According to DFT-HSE06, MnFe3Co3Pt (P4mm) (-2% isotropic strain within the (001) plane) (remark: not the ground state) has a total magnetic moment per atom of 2.47 μB per atom.

At the DFT (LDA) level, Fe2PtMnNi4 (P4/mmm) shows a total magnetic moment per atom of 1.16 μB per atom.

At the DFT-r2SCAN level, CoPd4In3 (P2/m) (+0.8% isotropic strain within the (001) plane) shows a total magnetic moment per atom of 0.00 μB per atom.

At the DFT-PBEsol level, TbTlS2 (R-3m) shows a total magnetic moment per atom of 1.50 μB per atom.

At the DFT-HSE06 level, FeCuSb2O6 (R3) shows a total magnetic moment per atom of 0.50 μB per atom.

According to DFT-HSE06, Mn2CoPt2Ni (P4mm) (remark: not the ground state; doubtful: the cell isn't fully relaxed) has a total magnetic moment per atom of 2.16 μB per atom.

According to PBEsol+U, TiVO4 (Pmc21) (+0.75% biaxial strain in the (001) plane) has a total magnetic moment per atom of 0.17 μB per atom.

At the DFT (LDA) level, Y2CoNi4Si3 (P-4m2) (+2% [100] uniaxial strain) shows a total magnetic moment per atom of 0.18 μB per atom.

At the DFT-r2SCAN level, IrAgCoCu (P3m1) shows a total magnetic moment per atom of 0.66 μB per atom.

According to DFT-PBEsol, Ruddlesden–Popper Sr3Ru2O7 (I4/mmm) has a total magnetic moment per atom of 0.29 μB per atom.

At the DFT-r2SCAN level, IrNi6 (R-3m) shows a total magnetic moment per atom of 0.75 μB per atom.

According to DFT-PBEsol, Cs4TiVF10 (C2/m) has a total magnetic moment per atom of 0.19 μB per atom.

According to LDA+U, MnSO4 (Cmcm) (+1.5% shear strain between [010] and [100]) has a total magnetic moment per atom of 0.83 μB per atom.

At the DFT-r2SCAN level, MoFe3 (P6_3/mmc) (remark: doubtful: it relaxed to a cell whose proportions differ from the given one's by over 8%) shows a total magnetic moment per atom of 1.37 μB per atom.

According to DFT-r2SCAN, Cs4IrS4 (C2/m) (+3% [100] uniaxial strain, lateral dimensions fixed) (remark: not the ground state) has a total magnetic moment per atom of 0.33 μB per atom.

At the DFT-PBEsol level, NdNb2Al4 (I4/mmm) (remark: doubtful) shows a total magnetic moment per atom of 0.48 μB per atom.

According to DFT-r2SCAN, FeNi3S4 (P-43m) (+1% isotropic strain within the (001) plane) has a total magnetic moment per atom of 0.04 μB per atom.

According to DFT-PBEsol, SmCoSi (P4/nmm) has a total magnetic moment per atom of 2.02 μB per atom.

At the r2SCAN+rVV10 level, Ti2Nb2AgCu5 (P4mm) shows a total magnetic moment per atom of 0.10 μB per atom.

According to DFT-HSE06, CoNi2Si2 (I4/mmm) (in the unit cell of WNi2Si2) has a total magnetic moment per atom of 0.28 μB per atom.

According to DFT-PBEsol, rutile VO2 (strained +0.75% in shear between [110] and [001]) has a total magnetic moment per atom of 0.33 μB per atom.

At the LDA+SOC level, Fe3Pt2Co5 (P4/mmm) shows a total magnetic moment per atom of 1.71 μB per atom.

According to DFT-PBEsol, ZrMnIr (Imma) (-0.75% biaxial strain in the (001) plane) has a total magnetic moment per atom of 0.00 μB per atom.

At the DFT-PBEsol level, CrPd2Ag (P4/mmm) shows a total magnetic moment per atom of 0.85 μB per atom.